First-principles data

CaInAlCl4F2 (C2) by r²SCAN+rVV10 (remark: doubtful) → hole effective mass mh* harmonically averaged over directions 2.809 m_0
TiZr2S6 (C2/m) by r²SCAN+rVV10 → hole effective mass mh* harmonically averaged over directions 0.711 m_0
monoclinic SrZn₂Cl₅F (Cm, No. 8) by AM05 (remark: doubtful) → hole effective mass mh* harmonically averaged over directions 3.008 m_0
monoclinic MgZn₂CdS₃Se (Cm, No. 8) by PBEsol → hole effective mass mh* harmonically averaged over directions 0.370 m_0, G_VRH 23.20 GPa, Young's modulus (Voigt–Reuss–Hill average) 62.16 GPa, maximum zone-centre phonon frequency ω_max of the modelled cell 333.0 cm^-1, energy of mixing ΔE_mix (reference states: MgCd₃S₃Se and MgZn₃S₃Se, both in space group Cm) 9.516 meV atom⁻¹, ν_VRH 0.340